First-principles data

formula  symmetry  case  theory  electron affinity χ [eV]
ordered In0.5Ga0.5Sb(11-20) surface  #156  4.5 Å thick film  HSE06  3.52
HfSnO4(0 0 1) surface  #11  13.6 Å thick film  HSE06@PBE  4.03
ordered Sn0.25Ge0.75(11-20) surface  #160  4.2 Å slab, dangling bonds saturated with H  r²SCAN  3.29
GaAlO3(0001) surface  #148  8.9 Å thick film  HSE06@PBE  2.67